Calculated properties

Compound	Space group	System	Method	Remark	Result	experimental value
Ta4BC	P4/mbm	-	DFT-PBEsol	-	elastic modulus C33 454.1 GPa; elastic modulus C44 155.8 GPa; Poisson's ratio (Hill) 0.240; longitudinal sound velocity vl (polycrystalline) 5.640 km s⁻¹; polycrystalline shear wave velocity 3.300 km s⁻¹; Debye temperature ΘD from the average sound velocity 462.9 K	-
vanadium gallium germanide V4GaGe	P4/mmm, #123	-	WC	-	DOS near EF (about ±0.2 eV) 0.788 states/eV per atom	-
Pb2STe	C2/m, #12	-	PET-OMat-S (machine-learned potential)	-	formation enthalpy -0.5 eV/atom	-
yttrium rhodium gallium germanide YRh2GaGe	P4/nmm, #129	fixed YRh2GaSi cell	DFT-r2SCAN	-	DOS near EF (about ±0.2 eV) 0.593 states/eV per atom; Voigt–Reuss–Hill shear modulus 39.39 GPa; Young's modulus E in the Hill approximation 109.9 GPa; elastic modulus C11 207.8 GPa; elastic modulus C12 148.8 GPa; elastic modulus C13 158.3 GPa	-
scandium iridium silicide ScIrSi3	I4mm, #107	fixed YIrSi3 cell	DFT-PBEsol	-	mean NN distance 2.466 Å; ⟨d⟩ from the Sc site to its 17 NNs 3.200 Å	-
Hf3ZrS5Te3	P3m1, #156	(0001) in-plane biaxial strain of +2.4%	rev-vdW-DF2	-	DOS near EF (about ±0.4 eV) 0.279 states/eV per atom; strain energy per atom 10.70 meV atom⁻¹; mean biaxial stress (tension positive) 2.833 GPa	-
Sr5Se4Te	I4/m, #87	-	DFT-PBEsol	-	volume per atom 31 Å³ per atom	-
Zr2Co2Li	Immm	-2% uniaxial strain along [010]	MS2	-	strain energy per atom 2.757 meV atom⁻¹; uniaxial stress (+ tensile, − compressive) -2.711 GPa	-
CaRuFeP2	I-4m2	-	MS-B86bl	-	theoretical bandgap energy 0.0 eV	-
KYHfTiO6	F-43m, #216	P = 2 GPa	DFT-r2SCAN	-	volume per atom 12 Å³ per atom	-
InAl5AsSb5	P3m1	-	B1WC	-	volume per atom 29 Å³ per atom	-
Sr3SnS	Pm-3m	-	GAM	-	Voigt–Reuss–Hill shear modulus 19.23 GPa; Young's modulus E in the Hill approximation 46.83 GPa; elastic modulus C11 58.66 GPa; elastic modulus C12 12.17 GPa; elastic modulus C44 16.93 GPa; Poisson's ratio (Hill) 0.218	-
As2OS2	C2/m, #12	-	MACE-MPA-0+D3(BJ) (machine-learned potential)	-	lowest zone-center optical phonon frequency (negative if imaginary) -120.2 cm^-1	-
YCo	Cmcm	on the lattice of YAl	DFT-HSE06	doubtful: it relaxed to a cell whose proportions differ from the given one's by over 8%	magnetization M 0.5 μ_B/atom	YCo (amorphous): saturation moment per atom 0.3 μB (film, 4.2 K)
Fe-Pd-Pt compound Fe3Pd3Pt2	Pmmm, #47	-	DFT-PBEsol	-	volume per atom 14 Å³ per atom	-
Na2CdBr4	Cmmm	-2.25% uniaxial strain along [001]	mTASK	-	theoretical bandgap energy 5.4 eV	-
BaFeCoP2	F222	-	r2SCAN+rVV10	doubtful: it includes the strain energy of another functional's geometry	ΔE vs. I-4m2 order 0.959 meV atom⁻¹	-
WMn2B4	Immm	+4.5% biaxial strain in the (010) plane, other dimensions held	DFT-r2SCAN	doubtful	strain energy per atom 63.00 meV atom⁻¹; mean biaxial stress (tension positive) 22.80 GPa	-
ScIrFeB2	I-4m2	-	DFT-HSE06	-	DOS near EF (about ±0.2 eV) 0.264 states/eV per atom; spin polarisation in the vicinity of the Fermi level 16.57 %; Voigt–Reuss–Hill shear modulus 133.3 GPa; Young's modulus E in the Hill approximation 333.4 GPa; elastic modulus C11 365.3 GPa; elastic modulus C12 200.5 GPa	-
Ti-Mo-Ni-Ga compound TiMoNiGa5	Pmm2, #25	-	DFT (LDA)	-	DOS near EF (about ±0.2 eV) 0.644 states/eV per atom	-
magnesium zinc sulfide MgZnS2	P-4m2, #115	+1.5% biaxial strain parallel to (001), zero out-of-plane strain	DFT (LDA)	-	strain energy per atom 4.055 meV atom⁻¹; mean biaxial stress (tension positive) 2.184 GPa	-
M-type lutetium tantalate	C2/c, #15	-	DFT-HSE06	-	electron band mass 1.43 m_0	-
defect chalcopyrite HgGa2Te4	I-4	-	DFT-r2SCAN	-	crystal density 6.167 g/cm^3; mean NN distance 2.670 Å; lattice parameter a 6.208 Å; c-axis length 11.88 Å; ⟨d⟩ from the Te site to its 3 NNs 2.711 Å	density 6.42 g/cm³ (direct experimental density, not x-ray), a = 6.005 Å (tetragonal defect chalcopyrite type)
CsH3Cd2S2O10	C2/m	-	AM05	-	theoretical bandgap energy 3.2 eV	-
ε1-copper germanide	-	(001) in-plane biaxial strain of -1%	DFT-r2SCAN	-	DOS near EF (about ±0.2 eV) 0.265 states/eV per atom; strain energy per atom 1.982 meV atom⁻¹; mean biaxial stress (tension positive) -1.991 GPa	-
Hg2Cd2S2TeSe	P4/mmm, #123	-	DFT-PBEsol	-	volume per atom 23 Å³ per atom	-
LuCuBi2	P4/nmm	on the lattice of LuCuSb2	DFT-HSE06	-	DOS near EF (about ±0.2 eV) 0.244 states/eV per atom	-
HgMg2ZnTe4	Pmm2	-	DD-PBE0	-	theoretical smallest valence-to-conduction band gap at the same k-point 1.670 eV	-
Co-Pt-Ni-Al compound CoPtNi4Al8	P2/m, #10	-	DFT-PBEsol	-	DOS near EF (about ±0.4 eV) 0.292 states/eV per atom	-
hafnium cobalt telluride Hf6CoTe2	P-62m, #189	-	DFT (LDA)	-	DOS near EF (about ±0.2 eV) 0.524 states/eV per atom	-
germanium diselenide (GeSe2)	I-42d, #122	(001) in-plane biaxial strain of +0.8%	GW (G0W0@HSE06)	-	theoretical smallest valence-to-conduction band gap at the same k-point 3.433 eV	unstrained GeSe2 (P21/c): band gap 2.5 eV (crystalline)
La2Pt2SiGe3	Amm2, #38	-	DFT-PBEsol	-	DOS near EF (about ±0.2 eV) 0.363 states/eV per atom	-